Simulation summary

r²SCAN+rVV10 run on GaBeAsTe in #156 finished: crystal density = 5.19 g/cc, decomposition energy (negative if stable) = 25 meV/atom, cohesive energy = 3.55 eV/atom
r²SCAN run on NiTe2 in Pnma finished: crystal density = 7.60 g/cc, decomposition energy (negative if stable) = 27 meV/atom, cohesive energy = 3.26 eV/atom, Fermi-level density of states = 0.50 per eV per atom [experiment: NiTe2 (melonite, P-3m1): density = 7.575 g/cm³ (X-ray density)]
r²SCAN+rVV10 run on RhTmTe in #216 finished: crystal density = 10.12 g/cc, decomposition energy (negative if stable) = -79 meV/atom
r²SCAN+U run on In2ScCu6Lu3O12 in #162 finished: crystal density = 6.81 g/cc, decomposition energy (negative if stable) = 29 meV/atom
r²SCAN run on GaSiAsSe in #160 finished: crystal density = 4.21 g/cc, decomposition energy (negative if stable) = 35 meV/atom, cohesive energy = 3.62 eV/atom
r²SCAN run on RuFeTi2 in #225 finished: crystal density = 7.71 g/cc, decomposition energy (negative if stable) = 21 meV/atom, cohesive energy = 5.60 eV/atom, Fermi-level density of states = 0.21 per eV per atom
r²SCAN run on MgV2Ir3Sb3 in Imm2 finished: crystal density = 10.43 g/cc, decomposition energy (negative if stable) = -19 meV/atom, cohesive energy = 4.99 eV/atom
rev-vdW-DF2 run on TiSeS2 in #11 finished: crystal density = 4.13 g/cc, decomposition energy (negative if stable) = 29 meV/atom
r²SCAN run on GaScYSbO7 in #46 finished: crystal density = 5.70 g/cc, decomposition energy (negative if stable) = 36 meV/atom, cohesive energy = 5.79 eV/atom
r²SCAN run on AlTaHf2 in #63 finished: crystal density = 12.19 g/cc, decomposition energy (negative if stable) = 67 meV/atom, cohesive energy = 6.26 eV/atom, Fermi-level density of states = 0.63 per eV per atom
r²SCAN run on MnSi4P5 in #1 finished: crystal density = 3.30 g/cc, decomposition energy (negative if stable) = 88 meV/atom, cohesive energy = 4.06 eV/atom
r²SCAN+rVV10 run on KNaLi2Mg2Si2S8 in P-4 finished: crystal density = 2.16 g/cc, decomposition energy (negative if stable) = 15 meV/atom, cohesive energy = 4.04 eV/atom
r²SCAN+rVV10 run on ordered Ge0.8Si0.2Te in #160 finished: crystal density = 5.88 g/cc, cohesive energy = 3.36 eV/atom, Fermi-level density of states = 0.068 per eV per atom
r²SCAN run on terbium orthoniobate (TbNbO4) in #141 finished: crystal density = 5.95 g/cc, decomposition energy (negative if stable) = 121 meV/atom
r²SCAN run on CaLaPO4F2 in #9 finished: crystal density = 4.49 g/cc, decomposition energy (negative if stable) = 57 meV/atom, cohesive energy = 6.06 eV/atom
r²SCAN run on AuPd2Ra2 in #63 finished: crystal density = 9.40 g/cc, decomposition energy (negative if stable) = 39 meV/atom, cohesive energy = 3.46 eV/atom, Fermi-level density of states = 0.44 per eV per atom